DFT results

Hf3Zr6Ti3Fe2Se4 (space group P31m)
functional: mBEEF
remark: doubtful: it includes the strain energy of another functional's geometry
formation energy referenced to the P31m phases of Hf3Zr3FeSe2 and Zr3Ti3FeSe2: 23.24 meV atom⁻¹

FeTiZr3Hf2Se2 (space group Cm)
functional: HSE06 hybrid DFT
remark: doubtful: it includes the strain energy of another functional's geometry
formation energy referenced to the P31m phases of Hf3Zr3FeSe2 and Zr3Ti3FeSe2: 28.13 meV atom⁻¹